DFT results

| Formula | Space group | Case | Theory | θ$_D$ from elastic constants [K] | experiment |
|---|---|---|---|---|---|
| tetragonal Pb$_2$SnTiO$_6$ | P4mm | - | PBEsol | 351.7 | - |
| rhombohedral ordered Ge$_{1.5}$Si$_{1.5}$N$_4$ | R3 | - | PBE | 774.2 | - |
| monoclinic LaNbO$_4$ (lanthanum orthoniobate) | P2/c | - | r2SCAN | 431.1 | - |
| alpha-titanium | - | - | r2SCAN | 431.9 | Debye temperature 420 K (α, calorimetric) |
| orthorhombic ordered AgCl$_{0.6}$I$_{0.4}$ | Immm | - | PBEsol | 146.6 | - |
| trigonal In$_5$ScN$_6$ | P31m | lattice parameters set to In$_5$AlN$_6$ values | r2SCAN | 372.8 | - |
| tetragonal BaSrNb$_2$O$_6$ | P4/mmm | - | PBE | 509.4 | - |
| monoclinic Ga$_7$BN$_8$ | Pm | - | PET-OMAD-S (machine-learned potential) | 656.9 | - |
| tetragonal ordered Mg$_{0.8}$Zn$_{0.2}$Se | I4/m | - | PBE+D3(BJ) | 390.6 | - |
| orthorhombic ordered Si$_{0.5}$Sn$_{0.5}$ | Pmma | - | GFN1-xTB (tight binding) | 251.5 | - |
| orthorhombic ZrHf$_2$O$_6$ | C222 | - | PBEsol | 193.3 | - |
| trigonal AlGa$_2$N$_3$ | P3m1 | - | LDA | 694.9 | - |